First-principles data

Compound, Space group, Method, Remark, Compression modulus [GPa]
cubic Ge6SiO8, F-43m, MACE-MPA-0 (machine-learned potential), -, 49
hexagonal Y2Cu2GeSn, P-6m2, r²SCAN, -, 87
orthorhombic AgAlB4, Immm, GGA-PBEsol, -, 184
trigonal Hf3TaAl2C2, P3m1, PET-MAD-S 1.6 (machine-learned potential), -, 140
Sr2NiCuSb2, P-6m2, MACE-MPA-0 (machine-learned potential), -, 49
orthorhombic Ba2Ag2Al, Immm, GGA-PBEsol, -, 35
tetragonal TiRhCu2, I4/mmm, PET-OMAD-S (machine-learned potential), -, 176
tetragonal Ni2Sn, P4/nmm, GGA-PBEsol, -, 155
cubic LiZrPdGa, F-43m, PET-OMAD-S (machine-learned potential), -, 116
tetragonal Sr2SH2, I4/mmm, PET-MAD-S 1.6 (machine-learned potential), -, 49
Mg3Hf2, R-3m, SevenNet-l3i5 (machine-learned potential), -, 47
MgHg2Se3, Cmc21, PET-OMAD-S (machine-learned potential), -, 48
monoclinic Pb2Si3, C2/m, GGA-PBEsol, -, 53
cubic TiRhCuAl, F-43m, BEEF-vdW, -, 156
trigonal IrTeBr, P3m1, PET-MAD-S 1.6+D3(BJ) (machine-learned potential), -, 40
orthorhombic ScW5, Cmmm, HSE, -, 253
tetragonal Ti2ZrVGe2, P-4m2, PET-OMat-S (machine-learned potential), -, 122
Cs4SSe, R-3m, PET-OMAD-S+D3(BJ) (machine-learned potential), -, 16
tetragonal CoPt4Ni, P4/mmm, GGA-PBEsol, -, 264
rhombohedral NiAg2In4, R-3m, SevenNet-0 (machine-learned potential), -, 59
rhombohedral SrInGaSnO6, R3, GGA-PBEsol, -, 144
orthorhombic In2GaNAs2, Imm2, PET-OMAD-S (machine-learned potential), -, 73
cubic K2SnWO6, Fm-3m, GGA-PBEsol, -, 171
PtPbBiO6, P312, GGA-PBEsol, -, 85
orthorhombic TaAu, Pmmn, GGA-PBEsol, -, 217
tetragonal Nb4Rh4Ga2BiSb, I-4, MACE-MPA-0 (machine-learned potential), -, 160
hexagonal TlAgS, P-6m2, MACE-MPA-0 (machine-learned potential), -, 38
monoclinic Lu3ScHf2C4, C2, PET-MAD-S 1.6 (machine-learned potential), -, 114
Mg5Ni, P4/mmm, MACE-MPA-0 (machine-learned potential), -, 45
trigonal VNbMo4, P-3m1, PET-OMat-S (machine-learned potential), -, 228
cubic Bi3GaO, Pm-3m, MACE-MPA-0 (machine-learned potential), doubtful: the cell is unstable against strain in DFT, 73
rhombohedral Na2PtI6, R-3, PET-OMat-S+D3(BJ) (machine-learned potential), -, 18